With r2SCAN+rVV10, we obtain for hexagonal NaAgTe (No. 186) a calculated electronic band gap of 0.85 eV. Calculations on rhombohedral PbCO₃ (No. 160) with DD-RSH-CAM with spin-orbit coupling yield a calculated electronic band gap of 5.65 eV. In the lab, PbCO3 (Pnma) shows a band gap of 4.4 eV.